First-principles data

| Formula | System | Method | Remark | Result |
|---|---|---|---|---|
| OH-terminated α-cristobalite SiO2(101) with 4.9 OH nm⁻² as single silanols | reaction Ta-O-H* + SiH(NMe2)3 → Ta-O-SiH(NMe2)2* + HNMe2 (next cycle's ligand exchange; following O-H* + TaCl5 → O-TaCl4* + HCl and then O-TaCl4* + H2O → O-TaCl3(OH)* + HCl and then O-TaCl3(OH)* + H2O → O-TaCl2(OH)2* + HCl and then O-TaCl2(OH)2* + H2O → O-TaCl(OH)3* + HCl and then O-TaCl(OH)3* + H2O → O-Ta(OH)4* + HCl; the grafted Ta is bonded to one O and one OH of the surface), 1.63 nm² supercell | HSE06-D3(BJ)//r2SCAN+rVV10 | - | calculated thin-slab band gap including surface states before the reaction 6.96 eV; highest occupied orbital energy E_HOMO of the unreacted slab (vacuum level at zero) -8.42 eV; position of the initial slab's lowest empty electronic state relative to E_vac -1.46 eV; calculated thin-slab E_g including surface states after reaction and desorption of any gaseous byproduct 4.54 eV; slab HOMO energy vs. vacuum after reaction (any gas-phase product removed) -5.80 eV; E_LUMO of the reacted slab vs. vacuum (any gas-phase product removed) -1.27 eV |
| Ge(111):H (1 H per top Ge) | etch step (*Ge)Ge(OH)3 + H2O(g) → *GeH + Ge(OH)4(g) (H2O breaking the last Ge-Ge back bond; once the site has reacted with 2 H2O), 1.25 nm² surface cell | HSE06-D3(BJ)//r2SCAN+rVV10 | its k-points omit Γ, so the gap may be too wide | calculated band gap of the thin slab before the reaction step, including surface states 1.86 eV; slab valence band maximum (VBM) including surface states, relative to vacuum, before reaction -4.92 eV; lowest unoccupied orbital energy of the initial slab on the absolute vacuum scale -3.06 eV; calculated band gap of the thin slab at the transition state, including surface states 1.61 eV |
| Si(100)-2×1 with the dangling bond of every dimer atom saturated by one H | etch step I2(g) → I (held as an anion, near the surface but with no covalent bond to it) + I (on a further Si), with the surface's Si-Si parted, and Si-H formed (the first reaction of I2 near the Si-Si back bond of (*Si)SiI3; once the site has reacted with 2 HI), 1.18 nm² surface cell | r2SCAN+rVV10 | its k-points omit Γ, so the gap may be too wide | calculated band gap of the thin slab before the reaction step, including surface states 1.79 eV; calculated bandgap of the thin slab with surface states in the adsorbed-product configuration 1.04 eV |
| Si0.5Ge0.5(100)-(2×1), with one F on each dimer atom | etch step (*Si)SiF3 + *Ge-F → *Si-*Ge + SiF4(g), where the two that stay were already bonded before the step (SiF4 leaving, with a neighbour's F; once the site has reacted with 2 F2), at the Si that starts bonded to F at 1.56, F at 1.58, F at 1.60 and Si at 2.33 Å, whose 2.33 Å bond breaks, 1.22 nm² cell | HSE06-D3(BJ)//r2SCAN+rVV10 | its k-points omit Γ, so the gap may be too wide; one random arrangement of the alloy | calculated band gap of the thin slab before the reaction step, including surface states 2.07 eV; slab valence band maximum (VBM) including surface states, relative to vacuum, before reaction -7.49 eV; lowest unoccupied orbital energy of the initial slab on the absolute vacuum scale -5.42 eV; calculated band gap of the thin slab at the transition state, including surface states 2.01 eV |
| amorphous Si3N4 surface terminated with 4.3 NH2 and 4.3 NH per nm² | etch step (*N)2(*NH)Si(NH2) + HF(g) + HF(g) → (*N)2(*NH)SiF + HF(g) + NH3(g) (HF replacing NH2, with a second HF as the proton's relay), Si site with initial Si-N bond lengths of 1.71, 1.71, 1.81 and 1.85 Å, cleavage of the 1.71 Å bond, 1.16 nm² surface cell | HSE06-D3(BJ)//r2SCAN+rVV10 | one patch of a glass that a learned potential made; one site of one small amorphous model; the surface is metastable, as it has a lower form | calculated band gap of the thin slab before the reaction step, including surface states 4.34 eV; slab valence band maximum (VBM) including surface states, relative to vacuum, before reaction -5.17 eV; lowest unoccupied orbital energy of the initial slab on the absolute vacuum scale -0.83 eV |